Relaxed structures from a DFT study of Na on Zn's site at the Se core of the 30° Shockley partial in ZnSe (F-43m)

They can include metastable forms and reference structures, such as a clean host or a free molecule. Learned potentials proposed many of the starting structures, and made any amorphous part.

The defect in the dipole's cell (NaSe288Zn287, charge +3, net moment 0.3 μB), relaxed in r2SCAN:
576
Lattice="21.4935 -19.6491 0.9503 20.2659 19.6491 -1.1305 0 0 16.0278" pbc="T T T"
Se 11.007 9.391 -0.545
Zn 27.23 10.204 -0.526
Se 27.226 12.638 -0.49
Se 15.693 6.112 -0.389
Se 22.659 6.121 -0.355
Zn 18.006 6.924 -0.352
Zn 24.954 6.95 -0.416
Se 17.982 9.38 -0.383
Se 24.927 9.39 -0.434
Zn 13.332 10.195 -0.446
Zn 20.294 10.194 -0.379
Se 20.291 12.649 -0.355
Se 13.354 12.666 -0.44
Zn 15.683 13.467 -0.366
Zn 22.598 13.465 -0.387
Zn 22.724 3.676 -0.275
Se 22.608 15.918 -0.31
Zn 18.062 16.765 -0.267
Se 25.243 -0.425 -0.081
Zn 20.605 0.404 -0.104
Zn 27.491 0.461 -0.103
Zn 25.428 -2.881 0.109
Se 30.205 -3.621 0.223
Se 13.926 -6.983 0.335
Zn 30.187 -6.122 0.317
Zn 11.613 -2.901 0.275
Zn 9.307 -6.333 0.518
Se 9.373 -3.917 0.586
Zn 32.556 -2.91 0.57
Se 37.227 -3.716 0.66
Zn 4.638 -2.908 0.754
Se 39.693 -0.423 0.815
Se 32.775 -0.415 0.856
Zn 37.409 0.417 0.859
Se 4.569 -0.446 0.969
Zn 2.347 0.477 1
Se 37.586 2.865 1.058
Zn 5.123 3.679 1.199
Zn 33.086 3.791 1.202
Se 33.07 6.208 1.271
Zn 30.745 0.668 1.4
Se 9.935 2.792 1.447
Se 30.758 3.033 1.45
Zn 7.512 6.927 1.405
Se 12.193 6.111 1.525
Zn 28.414 7.012 1.457
Se 28.409 9.44 1.47
Zn 26.064 13.456 1.521
Zn 12.257 3.651 1.577
Se 26.132 6.152 1.585
Zn 14.515 6.923 1.602
Zn 21.491 6.938 1.647
Se 14.502 9.386 1.566
Se 21.462 9.388 1.621
Zn 16.822 10.194 1.618
Zn 23.767 10.206 1.577
Se 16.835 12.655 1.638
Se 23.759 12.654 1.603
Se 16.952 2.855 1.708
Se 23.897 2.854 1.737
Zn 19.257 3.67 1.735
Zn 26.162 3.716 1.657
Se 19.187 6.12 1.658
Zn 19.152 13.473 1.656
Se 19.194 15.932 1.732
Zn 21.506 16.77 1.713
Zn 10.399 0.396 1.792
Se 8.096 -0.632 1.885
Se 14.845 -0.421 1.907
Se 21.777 -0.421 1.914
Se 28.707 -0.407 1.925
Zn 17.134 0.412 1.889
Zn 24.062 0.411 1.903
Se 24.241 -16.752 2.117
Zn 19.638 -15.94 2.133
Se 19.628 -3.682 2.074
Se 26.639 -3.672 2.134
Zn 15.003 -2.86 2.122
Zn 21.934 -2.872 2.066
Se 19.706 -13.491 2.206
Se 26.664 -13.515 2.233
Zn 22.026 -12.67 2.187
Se 22.046 -10.215 2.203
Zn 17.421 -9.395 2.242
Zn 24.367 -9.407 2.22
Se 17.388 -6.947 2.215
Se 24.357 -6.945 2.179
Zn 19.698 -6.134 2.165
Zn 26.676 -6.144 2.227
Zn 28.962 -2.892 2.183
Zn 15.127 -12.649 2.293
Se 15.109 -10.214 2.329
Se 29.019 -10.248 2.316
Se 31.354 -6.945 2.341
Zn 12.754 -6.17 2.337
Se 12.724 -3.728 2.282
Zn 31.34 -9.428 2.394
Zn 10.466 -9.43 2.491
Se 10.454 -6.997 2.548
Zn 33.689 -6.173 2.509
Zn 8.126 -3.076 2.495
Se 33.735 -3.694 2.577
Se 5.8 -3.744 2.718
Zn 36.086 -2.898 2.669
Zn 5.906 0.44 2.809
Se 36.241 -0.432 2.853
Zn 40.81 0.429 2.855
Zn 33.994 0.463 2.883
Se 1.326 -0.42 3.014
Zn 36.48 3.715 3.075
Se 6.334 2.824 3.193
Se 34.157 2.89 3.185
Zn 31.917 7.013 3.295
Zn 8.731 3.584 3.411
Se 8.684 6.067 3.414
Se 29.595 6.232 3.448
Zn 29.559 3.822 3.469
Zn 11.007 6.915 3.513
Se 11.009 9.391 3.462
Zn 27.243 10.252 3.481
Se 27.234 12.694 3.518
Se 13.455 2.854 3.629
Se 15.701 6.124 3.62
Zn 24.961 6.971 3.591
Se 17.994 9.391 3.624
Se 24.942 9.415 3.573
Zn 13.335 10.195 3.562
Zn 20.306 10.21 3.627
Se 13.356 12.666 3.568
Zn 15.685 13.467 3.643
Zn 22.627 13.493 3.619
Se 27.337 2.89 3.665
Zn 15.772 3.669 3.697
Zn 22.729 3.686 3.732
Se 22.668 6.133 3.653
Zn 18.016 6.935 3.655
Se 20.317 12.667 3.65
Se 22.676 15.95 3.691
Zn 18.067 16.76 3.747
Se 20.439 2.855 3.751
Se 11.362 -0.439 3.916
Se 18.311 -0.415 3.902
Se 25.245 -0.422 3.923
Zn 13.667 0.415 3.883
Zn 20.604 0.41 3.901
Zn 27.492 0.465 3.903
Se 20.768 -16.771 4.132
Zn 23.095 -15.933 4.123
Se 16.159 -3.684 4.128
Se 23.12 -3.683 4.083
Zn 18.459 -2.862 4.068
Zn 25.43 -2.879 4.115
Se 23.173 -13.483 4.193
Zn 18.569 -12.666 4.219
Zn 25.502 -12.675 4.223
Se 18.573 -10.217 4.24
Se 25.532 -10.215 4.23
Zn 20.889 -9.402 4.208
Se 20.866 -6.948 4.171
Se 27.865 -6.932 4.245
Zn 16.224 -6.133 4.218
Zn 23.18 -6.142 4.174
Se 30.205 -3.619 4.23
Zn 11.529 -2.88 4.245
Se 16.253 -13.492 4.283
Zn 13.95 -9.399 4.34
Zn 27.858 -9.405 4.297
Se 13.92 -6.959 4.333
Zn 30.188 -6.119 4.324
Se 11.636 -10.208 4.476
Zn 9.266 -6.111 4.53
Se 9.222 -3.646 4.574
Zn 32.557 -2.909 4.578
Se 37.231 -3.717 4.67
Zn 4.723 -2.871 4.763
Se 39.684 -0.428 4.847
Se 4.904 -0.412 4.877
Se 32.774 -0.415 4.864
Zn 37.404 0.419 4.878
Zn 2.59 0.427 4.961
Se 37.589 2.865 5.068
Zn 5.125 3.687 5.178
Zn 33.088 3.794 5.21
Se 33.073 6.211 5.28
Zn 30.745 0.671 5.407
Zn 7.51 6.945 5.378
Se 9.928 2.835 5.483
Se 30.759 3.036 5.457
Se 12.199 6.128 5.539
Zn 28.417 7.031 5.461
Se 28.411 9.461 5.472
Zn 26.084 13.505 5.54
Zn 12.251 3.671 5.598
Se 26.136 6.163 5.59
Zn 14.523 6.933 5.611
Se 14.509 9.395 5.574
Se 21.472 9.401 5.628
Zn 16.83 10.203 5.624
Zn 23.777 10.228 5.583
Se 16.849 12.665 5.644
Se 23.779 12.679 5.613
Se 16.96 2.859 5.721
Se 23.901 2.86 5.743
Zn 19.266 3.676 5.744
Zn 26.165 3.726 5.663
Se 19.192 6.127 5.666
Zn 21.497 6.95 5.654
Zn 19.168 13.484 5.66
Se 19.228 15.943 5.735
Zn 21.547 16.784 5.713
Se 14.838 -0.414 5.901
Se 21.785 -0.42 5.914
Se 28.707 -0.404 5.932
Zn 10.279 0.42 5.905
Zn 17.135 0.413 5.882
Zn 24.067 0.416 5.907
Se 24.275 -16.772 6.105
Zn 19.643 -15.941 6.147
Se 19.63 -3.683 6.077
Se 26.639 -3.668 6.141
Zn 14.979 -2.86 6.114
Zn 21.935 -2.871 6.072
Se 19.708 -13.492 6.217
Se 26.669 -13.503 6.217
Zn 22.027 -12.667 6.201
Se 22.048 -10.213 6.213
Zn 17.424 -9.395 6.248
Zn 24.369 -9.406 6.229
Se 17.39 -6.948 6.216
Se 24.358 -6.944 6.187
Zn 19.7 -6.134 6.17
Zn 26.676 -6.139 6.234
Zn 28.962 -2.889 6.189
Zn 15.129 -12.646 6.297
Se 15.112 -10.21 6.329
Se 29.019 -10.233 6.308
Se 31.356 -6.941 6.347
Zn 12.746 -6.133 6.329
Se 12.684 -3.688 6.252
Zn 31.343 -9.424 6.401
Zn 10.457 -9.377 6.475
Se 10.434 -6.935 6.508
Zn 33.692 -6.171 6.516
Se 33.737 -3.693 6.584
Zn 36.088 -2.9 6.677
Zn 8.129 -2.834 6.674
Se 5.839 -3.696 6.754
Zn 40.893 0.42 6.835
Se 8.215 -0.41 6.919
Se 36.238 -0.434 6.865
Zn 5.979 0.493 6.928
Zn 33.993 0.463 6.891
Se 1.437 -0.406 6.969
Zn 36.484 3.716 7.083
Se 6.286 2.914 7.202
Se 34.16 2.889 7.19
Zn 31.912 7.033 7.293
Zn 8.666 3.695 7.399
Se 8.669 6.15 7.402
Se 29.595 6.239 7.45
Zn 29.559 3.828 7.473
Zn 11.011 6.926 7.53
Se 11.014 9.402 7.471
Zn 27.239 10.253 7.487
Se 27.236 12.692 7.529
Se 13.462 2.864 7.634
Se 15.701 6.131 7.63
Zn 24.962 6.974 7.597
Se 17.996 9.396 7.631
Se 24.94 9.417 7.58
Zn 13.34 10.201 7.571
Zn 20.309 10.214 7.634
Se 13.362 12.671 7.574
Zn 15.691 13.472 7.647
Zn 22.632 13.499 7.628
Se 27.338 2.893 7.67
Zn 15.779 3.68 7.708
Zn 22.733 3.688 7.739
Se 22.669 6.135 7.659
Zn 18.017 6.941 7.662
Se 20.321 12.67 7.658
Se 22.682 15.955 7.706
Zn 18.082 16.766 7.744
Se 20.443 2.856 7.759
Se 18.326 -0.416 7.89
Se 25.245 -0.421 7.93
Zn 13.731 0.442 7.912
Zn 20.616 0.41 7.899
Zn 27.491 0.467 7.909
Se 11.473 -0.43 7.985
Se 20.793 -16.776 8.134
Zn 23.123 -15.947 8.119
Se 16.15 -3.688 8.114
Se 23.12 -3.683 8.09
Zn 18.451 -2.864 8.067
Zn 25.43 -2.879 8.123
Se 23.185 -13.493 8.194
Zn 18.571 -12.666 8.228
Zn 25.514 -12.683 8.225
Se 18.576 -10.217 8.247
Se 25.536 -10.219 8.235
Zn 20.891 -9.401 8.217
Se 20.867 -6.947 8.178
Zn 16.22 -6.135 8.215
Zn 23.181 -6.141 8.183
Se 30.205 -3.617 8.236
Se 16.255 -13.491 8.288
Zn 13.945 -9.397 8.334
Zn 27.858 -9.404 8.3
Se 13.914 -6.958 8.315
Se 27.865 -6.929 8.251
Zn 30.188 -6.116 8.33
Zn 11.537 -2.859 8.27
Se 11.623 -10.184 8.463
Zn 9.284 -6.157 8.546
Se 9.272 -3.723 8.622
Zn 32.555 -2.908 8.583
Se 37.243 -3.713 8.673
Zn 4.725 -2.844 8.78
Se 39.72 -0.422 8.825
Se 4.874 -0.39 8.938
Se 32.769 -0.414 8.87
Zn 37.431 0.418 8.872
Zn 2.579 0.438 8.998
Zn 9.402 0.384 9.061
Se 37.6 2.866 9.072
Zn 5.12 3.704 9.219
Zn 33.086 3.793 9.21
Se 33.071 6.21 9.272
Zn 30.74 0.671 9.411
Se 9.808 2.82 9.397
Zn 7.505 6.97 9.396
Se 30.758 3.036 9.46
Se 12.171 6.071 9.544
Zn 28.416 7.022 9.466
Se 28.41 9.45 9.475
Zn 26.081 13.499 9.547
Zn 12.185 3.583 9.594
Se 26.134 6.158 9.595
Zn 14.491 6.905 9.62
Se 14.498 9.375 9.581
Se 21.47 9.399 9.635
Zn 16.818 10.191 9.631
Zn 23.774 10.224 9.591
Se 16.842 12.655 9.65
Se 23.776 12.675 9.623
Se 16.965 2.86 9.729
Se 23.9 2.857 9.75
Zn 26.165 3.721 9.669
Se 19.193 6.128 9.672
Zn 21.497 6.948 9.661
Zn 19.16 13.478 9.665
Se 19.217 15.938 9.741
Zn 21.534 16.777 9.718
Zn 19.268 3.679 9.751
Se 14.924 -0.437 9.882
Se 21.781 -0.42 9.922
Se 28.705 -0.406 9.938
Zn 17.197 0.419 9.888
Zn 24.065 0.413 9.915
Se 24.27 -16.762 10.125
Zn 19.656 -15.946 10.147
Se 19.626 -3.682 10.078
Se 26.639 -3.671 10.149
Zn 14.988 -2.885 10.12
Zn 21.933 -2.871 10.077
Se 19.714 -13.495 10.221
Se 26.667 -13.488 10.239
Zn 22.037 -12.675 10.204
Se 22.051 -10.218 10.22
Zn 24.373 -9.411 10.237
Se 17.386 -6.947 10.218
Se 24.359 -6.947 10.195
Zn 19.696 -6.134 10.175
Zn 26.677 -6.145 10.244
Zn 28.962 -2.891 10.197
Zn 15.128 -12.646 10.299
Se 15.108 -10.21 10.325
Se 29.018 -10.213 10.318
Zn 17.421 -9.394 10.251
Zn 12.752 -6.169 10.328
Se 12.704 -3.734 10.253
Zn 31.345 -9.416 10.409
Se 31.357 -6.934 10.353
Zn 10.457 -9.394 10.488
Se 10.437 -6.957 10.537
Zn 33.693 -6.167 10.521
Se 33.738 -3.689 10.588
Zn 8.147 -2.858 10.654
Zn 36.089 -2.896 10.677
Se 5.846 -3.705 10.763
Zn 40.877 0.423 10.843
Se 36.241 -0.43 10.855
Zn 33.994 0.466 10.89
Se 8.336 -0.483 11.02
Se 1.412 -0.413 10.982
Zn 6.087 0.422 10.951
Zn 36.483 3.717 11.084
Se 6.291 2.87 11.217
Se 34.158 2.892 11.193
Zn 31.916 7.003 11.294
Zn 8.662 3.666 11.407
Se 8.666 6.14 11.397
Zn 29.557 3.818 11.48
Se 29.593 6.227 11.455
Zn 11.003 6.92 11.529
Se 11.011 9.398 11.473
Zn 27.24 10.232 11.492
Se 27.232 12.67 11.533
Se 13.432 2.819 11.63
Se 15.691 6.115 11.632
Zn 24.959 6.962 11.603
Se 17.987 9.385 11.637
Se 24.937 9.405 11.586
Zn 13.335 10.198 11.574
Zn 20.298 10.205 11.639
Se 13.357 12.668 11.579
Zn 22.617 13.489 11.632
Se 27.335 2.886 11.677
Zn 15.74 3.66 11.702
Zn 22.731 3.682 11.746
Se 22.665 6.128 11.665
Zn 18.005 6.928 11.666
Se 20.307 12.661 11.664
Zn 15.685 13.468 11.652
Se 22.659 15.945 11.714
Zn 18.064 16.762 11.747
Zn 13.777 0.385 11.843
Se 20.441 2.852 11.767
Se 18.329 -0.418 11.917
Se 25.242 -0.425 11.938
Zn 20.62 0.407 11.915
Zn 27.489 0.461 11.918
Se 20.788 -16.775 12.146
Zn 23.117 -15.945 12.135
Se 16.162 -3.694 12.125
Se 23.117 -3.685 12.096
Zn 18.46 -2.867 12.074
Zn 25.428 -2.882 12.13
Se 23.186 -13.491 12.207
Zn 18.57 -12.665 12.229
Zn 25.516 -12.68 12.247
Se 25.537 -10.218 12.25
Zn 20.888 -9.402 12.22
Se 20.862 -6.947 12.184
Zn 16.223 -6.142 12.225
Zn 23.178 -6.144 12.189
Se 30.206 -3.617 12.244
Se 11.633 -0.601 12.164
Se 16.252 -13.489 12.292
Se 18.571 -10.215 12.252
Zn 13.951 -9.414 12.34
Zn 27.863 -9.41 12.321
Se 13.922 -6.977 12.322
Se 27.866 -6.934 12.263
Zn 30.189 -6.117 12.339
Zn 11.619 -2.98 12.331
Se 11.635 -10.219 12.459
Zn 9.275 -6.157 12.567
Zn 32.558 -2.908 12.589
Se 9.267 -3.716 12.672
Se 37.229 -3.716 12.678
Zn 4.708 -2.877 12.778
Se 39.687 -0.426 12.819
Se 4.872 -0.419 12.949
Se 32.775 -0.413 12.874
Zn 37.407 0.421 12.873
Zn 2.567 0.429 12.997
Se 37.589 2.867 13.078
Zn 5.124 3.678 13.223
Zn 33.086 3.791 13.22
Se 33.069 6.208 13.287
Zn 30.743 0.667 13.418
Se 9.863 2.949 13.408
Zn 7.523 6.924 13.415
Se 30.757 3.033 13.468
Se 12.199 6.117 13.544
Zn 28.412 7.004 13.473
Se 28.406 9.43 13.482
Zn 26.043 13.411 13.549
Zn 12.192 3.639 13.595
Se 26.129 6.147 13.603
Zn 14.512 6.928 13.626
Se 14.504 9.391 13.587
Se 21.451 9.378 13.641
Zn 16.822 10.196 13.638
Zn 23.756 10.188 13.596
Se 23.737 12.632 13.629
Na 9.572 0.265 13.662
Se 16.947 2.851 13.726
Zn 26.162 3.712 13.677
Se 19.18 6.116 13.677
Zn 21.485 6.93 13.666
Se 16.836 12.657 13.657
Zn 19.152 13.475 13.671
Se 19.193 15.934 13.746
Zn 21.504 16.776 13.722
Se 23.897 2.851 13.758
Zn 19.252 3.667 13.754
Se 14.881 -0.436 13.924
Se 21.78 -0.423 13.937
Se 28.706 -0.407 13.946
Zn 17.165 0.412 13.903
Zn 24.064 0.409 13.925
Se 24.267 -16.773 14.138
Se 19.625 -3.683 14.091
Zn 15.013 -2.88 14.13
Zn 21.932 -2.875 14.086
Zn 19.644 -15.941 14.152
Se 19.708 -13.491 14.226
Zn 22.029 -12.668 14.208
Se 22.047 -10.214 14.225
Zn 24.37 -9.409 14.246
Se 17.383 -6.948 14.232
Se 24.357 -6.946 14.202
Zn 19.694 -6.135 14.184
Se 26.638 -3.672 14.156
Zn 28.962 -2.892 14.204
Se 26.674 -13.512 14.252
Zn 15.126 -12.648 14.308
Se 15.105 -10.212 14.341
Se 29.022 -10.246 14.334
Zn 17.418 -9.395 14.26
Zn 26.677 -6.145 14.252
Se 12.758 -3.796 14.313
Zn 31.342 -9.427 14.414
Se 31.355 -6.943 14.361
Zn 12.774 -6.223 14.354
Zn 10.466 -9.457 14.479
Se 10.463 -7.03 14.508
Zn 33.69 -6.172 14.528
Se 33.735 -3.693 14.596
Zn 36.086 -2.898 14.686
Se 5.752 -3.801 14.773
Zn 8.076 -3.134 14.765
Zn 40.826 0.426 14.832
Se 36.24 -0.432 14.867
Zn 33.993 0.463 14.901
Se 1.351 -0.412 14.963
Zn 5.735 0.441 15.075
Zn 36.479 3.717 15.093
Se 6.284 2.833 15.236
Se 34.156 2.89 15.203
Zn 31.913 7.009 15.312
Zn 8.701 3.616 15.393
Se 7.831 -0.737 15.544
Zn 29.558 3.817 15.489
Se 8.668 6.096 15.452
Se 29.592 6.227 15.467
Zn 11.003 6.911 15.526
Se 13.437 2.823 15.63
Se 27.335 2.886 15.686
Zn 15.744 3.653 15.711
Se 20.433 2.849 15.771
Se 11.443 -0.544 15.877
Se 18.31 -0.418 15.931
Zn 13.664 0.37 15.898
Zn 23.101 -15.936 16.134
Se 23.118 -3.684 16.104
Zn 18.46 -2.866 16.088
Se 20.773 -16.773 16.151
Se 23.179 -13.486 16.209
Zn 18.566 -12.665 16.237
Zn 25.514 -12.688 16.248
Zn 20.886 -9.401 16.228
Se 20.862 -6.946 16.192
Zn 16.224 -6.138 16.24
Zn 23.178 -6.142 16.195
Se 16.161 -3.69 16.151
Se 16.249 -13.49 16.302
Se 18.569 -10.215 16.26
Se 25.536 -10.224 16.255
Zn 27.863 -9.419 16.324
Se 27.866 -6.941 16.269
Zn 13.948 -9.42 16.362
Se 11.627 -10.212 16.487
